Calculated properties

[LAK + Boltzmann transport with a constant relaxation time] β-MgAgSb, crystal structure from r2SCAN (remark: the same calculation in r2SCAN missed its lab check on Hall coefficients for a constant mean free path): low-field Hall coefficient R0 for H ∥ a at T = 295 K = 8.39 ×10⁻¹⁰ m³/C, ordinary Hall coefficient R0 in the low-field limit (T = 295 K, H ∥ c, negative for electrons) = 2.59 ×10⁻¹⁰ m³/C, low-field ordinary Hall constant at 295 K, averaged over field directions (positive if hole-like) = 6.46 ×10⁻¹⁰ m³/C